Simulation summary

- CaMg2As2 (P-3m1): G0W0@r2SCAN smallest direct quasiparticle gap from G0W0 on top of r2SCAN 2.86 eV, lowest direct bandgap relative to the fundamental bandgap (one-shot GW from r2SCAN) 0.38 eV